Compound	Symmetry	Case	Method	Remark	Result
zincblende gallium arsenide	-	carbon interstitial, spin-polarized, total moment 1 μB at charge state +1 and 2 μB at charge state 0, not the lowest-energy structure but a metastable one at charge state +1	HSE06	the spin is unsure	(0/+) donor level above the valence band 0.22 eV; (0/+) donor level below the conduction band 1.13 eV
AlInP2	P-4m2	substitutional arsenic on the indium site	HSE06	a charge may not be stable	(-/0) acceptor level above the valence band 2.12 eV; (-/0) acceptor level below the conduction band 0.15 eV; (2-/-) double acceptor level above the valence band 2.13 eV; (2-/-) double acceptor level below the conduction band 0.13 eV